Task: estimate the HSE06 ΔSCF on r²SCAN+rVV10 geometries result for an F atom (bonded to Si of the surface; one of 2 alike) of reacted SF6 (split into F4S (with no bond to the surface) and 2 × F (on Si)) on Si<sub>0.5</sub>Ge<sub>0.5</sub>(100)-(2×1):H with one H per dimer atom (surface concentration Γ = 0.82 nm⁻²) (remark: not checked against measurements; one random arrangement of the alloy; other products may be lower).
Answer: core-level F 1s binding-energy shift (relative to F bonded to S in gaseous SF6) -4.40 eV

Q: What does r2SCAN give for a Ga atom (bonded to 4 O; 3.37 Å from the defect) at an O vacancy holding one H (charge -1; as H on metal; the missing O was bonded to 2 In and 2 Zn; nearest metals Zn at 2.1 Å, In at 2.2 Å, In at 2.3 Å, Zn at 2.3 Å and Ga at 3.4 Å) in amorphous InGaZnO4 of low density (5.24 g/cm³) (remark: not checked against measurements; a learned potential made the glass; it may ionize in a larger cell; metals trap two of the electrons, and in HSE06 such forms are almost never as stable as charge +1; without the cell's charged background, about 0.2 eV higher per unit of positive charge; with the core hole its sign may differ)?
A: The initial-state Ga 1s binding-energy shift (relative to its element's mean in the defect-free film) is 0.23 eV and the initial-state Ga 1s binding-energy shift (relative to the same atom without the defect) is -0.13 eV.

Q: What does HSE06 give for a P-on-O substitution in zincite (OZn) (remark: the host's gap may be too narrow; not checked against measurements)?
A: The transition level above valence band (+4/+3) is 1.39 eV, the transition level below conduction band (+4/+3) is 1.15 eV, the transition level above valence band (+3/+1) is 1.39 eV, the transition level below conduction band (+3/+1) is 1.15 eV, the transition level above valence band (+1/0) is 1.43 eV and the transition level below conduction band (+1/0) is 1.12 eV.

Task: estimate the r2SCAN result for Zn migration along the Σ5 (210)[001] symmetric tilt grain boundary in fcc Cu (remark: this method missed its lab check; may depend on the cell's width).
Answer: activation energy including any defect formation (along [001]) 0.85 eV, activation energy in the easiest direction minus the bulk's -1.05 eV and activation energy in the easiest direction minus the bulk's, plus the segregation energy -1.22 eV

Q: What does r2SCAN give for β-Ge<sub>2</sub>Mo (after r2SCAN structural relaxation)?
A: The ballistic conductance per area (across the (001) plane) is 0.136 ×10¹⁵ S/m², the ballistic conductance per area (across the (100) plane) is 0.113 ×10¹⁵ S/m², the ballistic conductance per area (across the (110) plane) is 0.114 ×10¹⁵ S/m², the ballistic conductance per area (across the (101) plane) is 0.130 ×10¹⁵ S/m² and the ballistic conductance per area (across the (111) plane) is 0.124 ×10¹⁵ S/m².

Task: estimate the r²SCAN on r²SCAN+rVV10 geometries result for a surface O atom (bonded to H and 2 Hf, and to Hf of the adsorbate; 0.1 Å above the adsorbate-free surface's top heavy atom) beside the adsorbed product of the step O-H* + HfCl4 → O-HfCl3* + HCl on hydroxylated monoclinic HfO2(001), with 7.6 bridging OH per nm² (coverage 0.95 per nm²) (remark: the product may have lower forms).
Answer: Bader charge of O (ground state) -1.34 e and Bader charge of O (with the core hole, counting its charge) -1.01 e

Task: estimate the PBEsol result for the Al adatom on Al/Mo-terminated A15 Mo3Al(100) (ideal cut, lowest-energy termination) (remark: not checked against measurements; this ideal face wouldn't be stable in equilibrium).
Answer: effective formation energy (against the bulk, stoichiometric crystal at 300 °C) -0.38 eV

Task: estimate the TASK on r²SCAN geometries result for C2/m β-Ga<sub>2</sub>O<sub>3</sub> with 5.56% Cl-for-O substitution (3.2×10²¹ dopants per cm³) (periodic array of neutral dopants, site beside 3 Ga (1 of them tetrahedral), at the undoped r2SCAN lattice, no spin-orbit coupling) (remark: the same calculation in HSE06 missed its lab check).
Answer: calculated change in the band gap (undoped host with as many electrons in jellium) -0.112 eV, rise of the absorption edge (undoped host with as many electrons in jellium) 1.733 eV, optical effective mass (undoped host with as many electrons in jellium) 0.593 m_e and unscreened plasma energy (undoped host with as many electrons in jellium) 2.72 eV